With PBE, we obtain for Na3HF2 (C2/m) (-0.8% [100] uniaxial strain) (remark: doubtful) a directional harmonic mean hole mass ⟨1/m_h*⟩⁻¹ of 3.069 m₀.
Calculations on a two-dimensional crystal of SnZnSe2 (cell parameters taken from SnZnS2) with PBEsol yield a calculated VBM–CBM gap of 0.70 eV.